At the r2SCAN level, NpSSb (space group P4/nmm, No. 129) shows an E_form of -1.51 eV atom⁻¹.
According to r2SCAN, Ca3Hf2ZrP6 (space group C2/m) has a R at λ = 450 nm of 29 %, a R at λ = 550 nm of 46 %, a R at λ = 633 nm of 45 % and a R at λ = 650 nm of 45 %.
According to r2SCAN, Mg6PdZn (space group I4/mmm, No. 139) has an E_form of -0.21 eV atom⁻¹.
At the r2SCAN level, Sc6GaTe2 (space group P-62m) shows an atomic volume of 22.5 A^3/atom.
At the r2SCAN level, Hf2ScSn2 (space group P4/mbm, No. 127) shows an atomic volume of 22.6 A^3/atom.
At the r2SCAN level, MoTiZn6 (space group P4/mmm, No. 123) shows a main component V_zz of the EFG tensor at Ti of 1.70 ×10²¹ V/m², an asymmetry parameter of the electric field gradient at Ti of 0.00, a Ti quadrupolar coupling constant C_Q (absolute value) of 10.1 MHz, a highest pure quadrupole resonance frequency of titanium of 2.17 MHz, a main component V_zz of the EFG tensor at Mo of -3.55 ×10²¹ V/m² and an asymmetry parameter of the electric field gradient at Mo of 0.00.
At the r2SCAN level, AgAu2Ba6N (space group R3, No. 146) shows a density of states at the Fermi energy of 0.73 per eV per atom.
At the HSE06 level, CaF10Sr4 (space group I4/m, No. 87) shows a calculated electronic band gap of 9.06 eV.
According to r2SCAN, FeNi6Rh (space group P-6m2, No. 187) has a G of 84.2 GPa, a modulus of elasticity in tension of 224 GPa, a Poisson coefficient of 0.33, a density of 9.46 g/cc, a bulk modulus −V(∂P/∂V) of 216 GPa and a universal anisotropy factor A_U of 0.40.
According to r2SCAN, AlMg2Sc3 (space group P-3m1, No. 164) has a volume-normalized absorption cross section of a small nanosphere in water (400–700 nm) of 20 μm²/μm³ and a volume-normalized absorption cross section of a small nanosphere in water (700–1350 nm) of 4.9 μm²/μm³.
According to r2SCAN, CoFe3Sc2 (space group R-3m, No. 166) has a volume-normalized absorption cross section of a small nanosphere in water (400–700 nm) of 15 μm²/μm³ and a volume-normalized absorption cross section of a small nanosphere in water (700–1350 nm) of 3.7 μm²/μm³.
According to r2SCAN, Sr2MgIr4Ge3 (space group P-4m2) has a mean interband ε″ (800–2500 nm) of 31.